crystal & symmetry & case & functional & remark & result \\
\hline
tetragonal TiBaO3 & - & biaxially strained by +0.75% in the (100) plane & DFT (PBEsol) & - & strain energy 0.888 meV/atom; mean in-plane stress (negative in compression) 1.762 GPa \\
TiZrSi2 & Pmn21 & uniaxial strain ∥ [001]: -2% & DFT (PBEsol) & - & cell volume per atom 16 Å^3/atom \\
ZnCdO2 & P3m1 & - & DFT (PBE) & - & a-axis length 3.443 Å; c-axis lattice parameter 5.702 Å; D_calc 5.951 g/cm³; nearest-neighbor distance averaged over all atoms 2.050 Å; distance from oxygen to the closest atom in its first coordination shell 1.969 Å; longest O bond length in the first coordination shell 2.234 Å \\
anatase-type SnO2 & - & biaxially strained by -1.2% in the (001) plane & PBE+D3 & - & harmonic average of the effective mass of holes over crystal directions 4.803 mₑ \\
Al5GaInAs7 & Cm & - & DFT (PBE) & - & distance from aluminum to the closest atom in its first coordination shell 2.466 Å; longest Al bond length in the first coordination shell 2.501 Å \\
ZnBe2Cd2Te5 & R3m & - & r2SCAN meta-GGA & - & cell volume per atom 29 Å^3/atom \\
PtBaP & P213 & - & DFT (PBE) & - & density of states within about 0.4 eV of the Fermi energy 0.401 states/eV per atom \\
IrMo3 & Pmm2 & - & DFT (PBE) & - & D_calc 12.88 g/cm³; nearest-neighbor distance averaged over all atoms 2.728 Å; a-axis length 2.728 Å; lattice constant b 4.587 Å; c-axis lattice parameter 4.946 Å; mean Mo-site bond distance (CN = 12) 2.799 Å \\
simple cubic Sn & - & - & MS2 & doubtful & average Fermi velocity 13.11 10⁵ m/s \\
PtIrO4 & P-3m1 & biaxially strained by +0.8% in the (0001) plane & WC & - & density of states within about 0.2 eV of the Fermi energy 0.450 states/eV per atom \\
cattierite (CoS2) & - & pressure: 4.5 GPa & DFT (PBEsol) & - & density of states within about 0.4 eV of the Fermi energy 0.738 states/eV per atom \\
Fe2CuAuP2 & P-4m2 & - & MACE-MPA-0 (machine-learned potential) & without LO-TO splitting & highest-frequency Γ mode without LO–TO splitting 306 cm-1 \\